Simulation summary

Within hybrid DFT (HSE06), Ru on Ga's site in GaAlSb2 [P-4m2] (an ordered alloy) is found to have a distance from the Ru atom to its nearest neighbour, Sb (charge +1) of 2.54 Å, a displacement of the Ru atom from the lattice site (charge +1) of 0.07 Å, a distance from the Ru atom to its nearest neighbour, Sb (charge 0) of 2.56 Å, a displacement of the Ru atom from the lattice site (charge 0) of 0.08 Å, a distance from the Ru atom to its nearest neighbour, Sb (charge -1) of 2.57 Å and a displacement of the Ru atom from the lattice site (charge -1) of 0.03 Å.